{"compound": "Hf2TiSe6", "space_group": "C2/m", "system": "sheet, 2 layers", "method": "r²SCAN+D3(BJ)", "mean distance to the nearest neighbour [Å]": 2.606, "height between the outermost atoms [Å]": 9.349, "mean spacing of the layers [Å]": 6.173}
{"compound": "CoCu", "space_group": "P-3m1, trigonal", "system": "(10-10) face, d_slab = 8.6 Å", "method": "PBEsol", "mean distance to the nearest neighbour [Å]": 2.415, "distance between the film's outermost nuclei [Å]": 7.084, "shortest distance between two atoms [Å]": 2.350}
{"compound": "Co3Ge2", "space_group": "P-6m2, hexagonal", "system": "(11-20) face, d_slab = 7.8 Å", "method": "PBEsol", "mean distance to the nearest neighbour [Å]": 2.331, "distance between the film's outermost nuclei [Å]": 6.102, "shortest distance between two atoms [Å]": 2.221}
{"compound": "Zr2CN", "space_group": "R-3m, rhombohedral", "system": "(11-20) face, d_slab = 4.9 Å", "method": "PBEsol", "mean distance to the nearest neighbour [Å]": 2.234, "distance between the film's outermost nuclei [Å]": 3.289, "shortest distance between two atoms [Å]": 2.215}
{"compound": "Ti2CN", "space_group": "P4/mmm, tetragonal", "system": "(110) face, d_slab = 6.4 Å", "method": "PBE", "mean distance to the nearest neighbour [Å]": 2.097, "distance between the film's outermost nuclei [Å]": 4.433, "shortest distance between two atoms [Å]": 2.030}
{"compound": "TaWN2", "space_group": "P3m1, trigonal", "system": "(11-20) face, d_slab = 6.0 Å", "method": "LDA", "mean distance to the nearest neighbour [Å]": 1.958, "distance between the film's outermost nuclei [Å]": 4.899, "shortest distance between two atoms [Å]": 1.916}
{"compound": "BaMn2P2", "space_group": "I4/mmm, tetragonal", "system": "(101) face, d_slab = 3.6 Å", "method": "PBEsol", "mean distance to the nearest neighbour [Å]": 2.403, "distance between the film's outermost nuclei [Å]": 2.406, "shortest distance between two atoms [Å]": 2.219}
{"compound": "MoNiSi", "space_group": "F-43m, cubic", "system": "(110) face, d_slab = 4.0 Å", "method": "PBE", "mean distance to the nearest neighbour [Å]": 2.353, "distance between the film's outermost nuclei [Å]": 2.157, "shortest distance between two atoms [Å]": 2.327}
{"compound": "β-HgS", "system": "(110) face, d_slab = 16.7 Å", "method": "r²SCAN", "mean distance to the nearest neighbour [Å]": 2.503, "distance between the film's outermost nuclei [Å]": 15.00, "shortest distance between two atoms [Å]": 2.494}
{"compound": "ordered Sc0.6Ga0.4N", "space_group": "C2/m, monoclinic", "system": "(100) face, d_slab = 18.0 Å", "method": "PBEsol", "mean distance to the nearest neighbour [Å]": 2.088, "distance between the film's outermost nuclei [Å]": 16.90, "shortest distance between two atoms [Å]": 1.885}
{"compound": "Pb2ZrTiO6", "space_group": "Amm2, orthorhombic", "system": "(010) face, d_slab = 16.0 Å", "method": "PBEsol", "mean distance to the nearest neighbour [Å]": 2.029, "distance between the film's outermost nuclei [Å]": 15.63, "shortest distance between two atoms [Å]": 1.764}
{"compound": "CoFe", "space_group": "Imma, orthorhombic", "system": "(001) face, d_slab = 4.0 Å", "method": "PBEsol", "mean distance to the nearest neighbour [Å]": 2.350, "distance between the film's outermost nuclei [Å]": 2.007, "shortest distance between two atoms [Å]": 2.350}
{"compound": "orthorhombic LaTaO4", "system": "(010) face, d_slab = 22.5 Å", "method": "PBE", "mean distance to the nearest neighbour [Å]": 2.037, "distance between the film's outermost nuclei [Å]": 20.70, "shortest distance between two atoms [Å]": 1.881}
{"compound": "In2Ga2AlAs5", "space_group": "R3m, rhombohedral", "system": "(11-20) face, d_slab = 4.1 Å", "method": "PBEsol", "mean distance to the nearest neighbour [Å]": 2.458, "distance between the film's outermost nuclei [Å]": 2.887, "shortest distance between two atoms [Å]": 2.394}
{"compound": "LaSi2NbO8", "space_group": "I-4m2, tetragonal", "system": "(100) face, d_slab = 6.9 Å", "method": "PBEsol", "mean distance to the nearest neighbour [Å]": 1.738, "distance between the film's outermost nuclei [Å]": 5.996, "shortest distance between two atoms [Å]": 1.590}
{"compound": "TiO2", "space_group": "Pnma, orthorhombic", "system": "(010) face, d_slab = 3.8 Å", "method": "PBE", "mean distance to the nearest neighbour [Å]": 1.820, "distance between the film's outermost nuclei [Å]": 2.352, "shortest distance between two atoms [Å]": 1.815}
{"compound": "Li9Bi2Sb", "space_group": "Immm, orthorhombic", "system": "(001) face, d_slab = 21.0 Å", "method": "r²SCAN", "mean distance to the nearest neighbour [Å]": 2.799, "distance between the film's outermost nuclei [Å]": 18.90, "shortest distance between two atoms [Å]": 2.671}
{"compound": "MnTe2", "space_group": "Fd-3m, cubic", "system": "(001) face, d_slab = 10.9 Å", "method": "PBE", "mean distance to the nearest neighbour [Å]": 2.652, "distance between the film's outermost nuclei [Å]": 8.337, "shortest distance between two atoms [Å]": 2.607}
{"compound": "α-TiNI", "system": "two-dimensional (2D) nanosheet, layer count 1", "method": "PBE+D3(BJ)", "mean distance to the nearest neighbour [Å]": 2.274, "height between the outermost atoms [Å]": 5.775, "lattice constant a [Å]": 3.501, "lattice constant b [Å]": 3.946}
{"compound": "MnCoAs", "space_group": "Pmm2, orthorhombic", "system": "(100) face, d_slab = 5.3 Å", "method": "PBEsol", "mean distance to the nearest neighbour [Å]": 2.350, "distance between the film's outermost nuclei [Å]": 3.991, "shortest distance between two atoms [Å]": 2.281}
{"compound": "AuIn2", "space_group": "Fm-3m, cubic", "system": "(111) face, d_slab = 3.9 Å", "method": "PBE", "mean distance to the nearest neighbour [Å]": 2.837, "distance between the film's outermost nuclei [Å]": 1.552, "shortest distance between two atoms [Å]": 2.837}
{"compound": "Al3Zn", "space_group": "Pm-3m", "system": "(111) surface, 13.9 Å film", "method": "PBE", "mean distance to the nearest neighbour [Å]": 2.828, "distance between the film's outermost nuclei [Å]": 11.76, "shortest distance between two atoms [Å]": 2.818}
{"compound": "Al4N3F3", "space_group": "C2, monoclinic", "system": "(100) face, d_slab = 8.2 Å", "method": "PBE", "mean distance to the nearest neighbour [Å]": 1.858, "distance between the film's outermost nuclei [Å]": 7.908, "shortest distance between two atoms [Å]": 1.769}
{"compound": "MgPb4SnS6", "space_group": "P2/m, monoclinic", "system": "(110) face, d_slab = 3.6 Å", "method": "PBE", "mean distance to the nearest neighbour [Å]": 2.609, "distance between the film's outermost nuclei [Å]": 3.045, "shortest distance between two atoms [Å]": 2.537}
{"compound": "ZrTa2", "space_group": "I4/mmm, tetragonal", "system": "(100) face, d_slab = 8.4 Å", "method": "PBEsol", "mean distance to the nearest neighbour [Å]": 2.765, "distance between the film's outermost nuclei [Å]": 6.760, "shortest distance between two atoms [Å]": 2.651}
{"compound": "TaW", "space_group": "Cmmm, orthorhombic", "system": "(010) face, d_slab = 6.9 Å", "method": "PBE", "mean distance to the nearest neighbour [Å]": 2.761, "distance between the film's outermost nuclei [Å]": 4.667, "shortest distance between two atoms [Å]": 2.723}
{"compound": "orthorhombic PbCl2", "system": "(010) face, d_slab = 9.0 Å", "method": "PBEsol", "mean distance to the nearest neighbour [Å]": 2.762, "distance between the film's outermost nuclei [Å]": 7.825, "shortest distance between two atoms [Å]": 2.708}
{"compound": "PtTe", "space_group": "R-3m, rhombohedral", "system": "(10-11) face, d_slab = 6.8 Å", "method": "PBEsol", "mean distance to the nearest neighbour [Å]": 2.585, "distance between the film's outermost nuclei [Å]": 4.857, "shortest distance between two atoms [Å]": 2.547}
{"compound": "SnO2", "space_group": "P42/nmc", "system": "(100) surface, 14.4 Å film", "method": "PBE", "mean distance to the nearest neighbour [Å]": 2.074, "distance between the film's outermost nuclei [Å]": 13.01, "shortest distance between two atoms [Å]": 2.048}
{"compound": "Cd2ZnTe3", "space_group": "P3m1, trigonal", "system": "(11-20) face, d_slab = 4.6 Å", "method": "PBE", "mean distance to the nearest neighbour [Å]": 2.700, "distance between the film's outermost nuclei [Å]": 2.960, "shortest distance between two atoms [Å]": 2.601}
{"compound": "AgCuAl2", "space_group": "P4mm, tetragonal", "system": "(110) face, d_slab = 6.0 Å", "method": "LDA", "mean distance to the nearest neighbour [Å]": 2.595, "distance between the film's outermost nuclei [Å]": 4.356, "shortest distance between two atoms [Å]": 2.423}
{"compound": "NbWN2Cl2", "space_group": "Cm, monoclinic", "system": "two-dimensional (2D) nanosheet, number of layers: 2", "method": "PBE+D3(BJ)", "mean distance to the nearest neighbour [Å]": 2.184, "height between the outermost atoms [Å]": 8.459, "mean spacing of the layers [Å]": 5.588}